Computed values

| Formula | Space group | System | Method | Remark | Result |
|---|---|---|---|---|---|
| In<sub>6</sub>PAs<sub>4</sub>Sb | R3, rhombohedral | -1% [1-100] uniaxial strain | PBE | - | strain energy E<sub>s</sub> 0.613 meV per atom; σ<sub>uniaxial</sub> (tensile > 0) -0.632 GPa |
| GaInPSb | P3m1, trigonal | +2.4% (0001) biaxial strain | PET-OMat-S (machine-learned potential) | - | strain energy E<sub>s</sub> 11.03 meV per atom; mean in-plane stress σ<sub>∥</sub> (positive = tensile) 2.489 GPa |
| V<sub>2</sub>GaAlSe<sub>8</sub> | C2, monoclinic | -0.75% (001) biaxial strain | r²SCAN+D3(BJ)-ATM | doubtful: it includes the strain energy of another functional's geometry | strain energy E<sub>s</sub> 2.090 meV per atom |
| PdPtSe<sub>4</sub> | P2<sub>1</sub>/c, monoclinic | +1% (001) biaxial strain | rev-vdW-DF2 | - | strain energy E<sub>s</sub> 1.529 meV per atom; mean in-plane stress σ<sub>∥</sub> (positive = tensile) 1.132 GPa |
| Fe<sub>2</sub>Mn | C2/m, monoclinic | +1.5% (001) biaxial strain | PBEsol | doubtful | strain energy E<sub>s</sub> 7.344 meV per atom |
| ordered MoS<sub>1.5</sub>Se<sub>0.5</sub> | P3m1, trigonal | (0001)-plane biaxial strain: +3%, cell clamped out of plane | PET-OMAD-S+D3(BJ) (machine-learned potential) | - | strain energy E<sub>s</sub> 25.94 meV per atom; mean in-plane stress σ<sub>∥</sub> (positive = tensile) 7.774 GPa |
| Ge<sub>5</sub>Si | Imm2, orthorhombic | ε = -3% along [100], all other strain components zero | Tersoff (force field) | - | strain energy E<sub>s</sub> 10.37 meV per atom; σ<sub>uniaxial</sub> (tensile > 0) -5.057 GPa |
| strontium lanthanum gallate | I4mm, tetragonal | (100)-plane biaxial strain: -1.5%, cell clamped out of plane | PET-MAD-S 1.6 (machine-learned potential) | - | strain energy E<sub>s</sub> 6.725 meV per atom; mean in-plane stress σ<sub>∥</sub> (positive = tensile) -5.643 GPa |
| alpha-MgCl2 | R-3m | +1% biaxial strain in the (0001) plane | PBE+D3(BJ) | - | strain energy E<sub>s</sub> 1.109 meV per atom; mean in-plane stress σ<sub>∥</sub> (positive = tensile) 0.834 GPa |
| 27R-carborundum | R3m, rhombohedral | ε = +3.6% along [1-100], all other strain components zero | Tersoff (force field) | - | strain energy E<sub>s</sub> 20.34 meV per atom; σ<sub>uniaxial</sub> (tensile > 0) 17.50 GPa |
| BiLa<sub>2</sub>Sb<sub>3</sub> | Aem2, orthorhombic | -1% (001) biaxial strain | PET-MAD-S 1.6 (machine-learned potential) | - | strain energy E<sub>s</sub> 1.867 meV per atom; mean in-plane stress σ<sub>∥</sub> (positive = tensile) -0.973 GPa |
| tin ditelluride | Fd-3m, cubic | -1.5% (001) biaxial strain | PET-MAD-S 1.6 (machine-learned potential) | - | strain energy E<sub>s</sub> 2.091 meV per atom; mean in-plane stress σ<sub>∥</sub> (positive = tensile) -0.653 GPa |
| Sr2HfTiO6 | Fm-3m | -3.6% uniaxial strain along [001], other dimensions held | SevenNet-0+D3(BJ) (machine-learned potential) | - | strain energy E<sub>s</sub> 19.52 meV per atom; σ<sub>uniaxial</sub> (tensile > 0) -14.30 GPa |
| dhcp aluminium | P6<sub>3</sub>/mmc, hexagonal | +1% (0001) biaxial strain | CHGNet 0.3.0 (machine-learned potential) | - | strain energy E<sub>s</sub> 0.459 meV per atom; mean in-plane stress σ<sub>∥</sub> (positive = tensile) 0.307 GPa |
| alpha-germanium(II) telluride | R3m, rhombohedral | +1.6% (11-20) biaxial strain | CHGNet 0.3.0 (machine-learned potential) | doubtful | strain energy E<sub>s</sub> 0.810 meV per atom; mean in-plane stress σ<sub>∥</sub> (positive = tensile) 0.307 GPa |
| Ga2NP | Pm | -2% biaxial strain in the (100) plane | MACE-MPA-0+D3(BJ) (machine-learned potential) | - | strain energy E<sub>s</sub> 5.634 meV per atom; mean in-plane stress σ<sub>∥</sub> (positive = tensile) -2.952 GPa |
| In<sub>2</sub>Sr<sub>4</sub>PN | Amm2, orthorhombic | -2% [100] uniaxial strain | PET-OMAD-S (machine-learned potential) | - | strain energy E<sub>s</sub> 2.061 meV per atom; σ<sub>uniaxial</sub> (tensile > 0) -1.129 GPa |
| HgPbO3 | R32 | +2% biaxial strain in the (0001) plane | r²SCAN | - | strain energy E<sub>s</sub> 8.071 meV per atom; mean in-plane stress σ<sub>∥</sub> (positive = tensile) 4.567 GPa |
| AlInCu<sub>2</sub>Se<sub>4</sub> | P-3m1, trigonal | +1.5% [11-20] uniaxial strain | LDA | - | strain energy E<sub>s</sub> 0.843 meV per atom; σ<sub>uniaxial</sub> (tensile > 0) 0.777 GPa |
| GaBP<sub>2</sub> | P3m1, trigonal | ε = +2% along [0001], all other strain components zero | revPBE | - | strain energy E<sub>s</sub> 5.496 meV per atom; σ<sub>uniaxial</sub> (tensile > 0) 5.283 GPa |
| MoW<sub>2</sub>O<sub>9</sub> | Cmmm, orthorhombic | -4.5% (010) biaxial strain | PBEsol | doubtful | strain energy E<sub>s</sub> 105.6 meV per atom |
| Co2Ni3CuAl6 | Cm | -4.5% uniaxial strain along [001], other dimensions held | PBE | doubtful | strain energy E<sub>s</sub> 25.41 meV per atom |
| LaNdBr<sub>4</sub> | - | sheet, biaxial in-plane strain ε = +6% | PET-OMat-S (machine-learned potential) | - | strain energy E<sub>s</sub> 63.13 meV per atom; mean in-plane 2D stress (positive = tensile) 3.275 N/m |
| Ga<sub>3</sub>Ti<sub>2</sub>Hf<sub>3</sub> | P6<sub>3</sub>/mcm, hexagonal | (0001)-plane biaxial strain: +2.4%, cell clamped out of plane | PET-OMAD-S (machine-learned potential) | - | strain energy E<sub>s</sub> 18.25 meV per atom; mean in-plane stress σ<sub>∥</sub> (positive = tensile) 6.432 GPa |